Calculated properties

orthorhombic C3GeSi4 (space group Pmm2, No. 25), Al_{Si} defect (next to 2 C), 1 in 16 by DFT (r2SCAN) -> density of states within about 0.4 eV of the Fermi energy 0.069 states/eV per atom
6H-PbI2 (space group P3m1), S substituting for I (site 3 of 6), 1 in 24 by rVV10 -> total magnetic moment per cell 1 μB, highest spin moment of any atom 0.263 μB
monoclinic MnPtS4 (space group P2/m, No. 10), atomically thin sheet, 2 layers by DFT (LDA) -> work function φ 5.9 eV
InGaAl2N4 (space group P-42m) by PBE0@PBE -> theoretical maximum gap around the Fermi energy 3.571 eV, theoretical gap between the highest occupied and lowest unoccupied levels 3.571 eV
cubic ordered AlSb0.25As0.75 (space group P-43m, No. 215), Se_{As} defect, 1 in 12 by DFT-PBEsol -> a-axis length 5.803 Å, average distance from the impurity site to the 4 nearest atoms 2.565 Å, lattice volume change on a per-atom basis -0.026 %
monoclinic AlGaN4Y2(010) surface (space group Cm, No. 8), 8.7 Å film by DFT-PBEsol -> electron affinity (EA) 2.2 eV
cubic Al3GeRu4 (space group Im-3m, No. 229) by PET-OMAD-S (machine-learned potential) -> VRH shear modulus G 104.2 GPa, E_VRH 268.4 GPa, maximum phonon frequency at Γ (simulation cell) 351.4 cm⁻¹, mixing energy relative to RuGe and RuAl in the Pm-3m structure -41.04 meV per atom, Hill-averaged Poisson ratio 0.288, aggregate compressional wave velocity VP 6.297 km s⁻¹
φ-AgIn2 (space group I4/mcm), (101) surface, 10.8 Å film by DFT-PBEsol (remark: doubtful) -> density of states within about 0.2 eV of the Fermi energy 0.391 states/eV per atom
tetragonal Cd5S2Se2Te (space group I-4m2, No. 119), Ga_{Cd} defect (next to 2 Se and 2 Te), 10% Ga by DFT-PBE -> a-axis length 4.376 Å, cell parameter along the c axis 30.62 Å, average distance from the impurity site to the 4 nearest atoms 2.672 Å, lattice volume change on a per-atom basis -0.374 %
rhombohedral AgNO3 (space group R3c, No. 161), neutral V_{N} defect, 40-atom cell by HSE06@PBE (remark: doubtful) -> total magnetic moment per cell 1 μB
InTe, (001) thin film, about 9 Å thick by DFT-PBE -> work function φ 4.6 eV
MnNiCl2Br2 (space group C2/m), sheet, 1 layer by DFT (LDA) -> IP 5.9 eV